crystal, case, functional, remark, "log10 reaction rate (s⁻¹ per free site, from the gas, 1 Torr, 100 °C)", "log10 reaction rate (s⁻¹ per free site, from the gas, 1 Torr, 200 °C)", "log10 reaction rate (s⁻¹ per free site, from the gas, 1 Torr, 300 °C)", "log10 reaction rate (s⁻¹ per free site, from the gas, 1 Torr, 400 °C)"
(101) face of α-cristobalite (SiO2) bearing 4.9 single silanols (≡Si–OH) per square nanometre, "reaction O-SiH2(NHtBu)* + N2O → O-SiH(NHtBu)(OH)* + N2 (oxidant's insertion; following O-H* + SiH2(NHtBu)2 → O-SiH2(NHtBu)* + tBuNH2; the grafted Si is bonded to one O of the surface), 1.63 nm² cell", transition-state theory on RPBE//r²SCAN+rVV10, not checked against measurements; a lower path may exist, -25.4, -19.3, -15.3, -12.5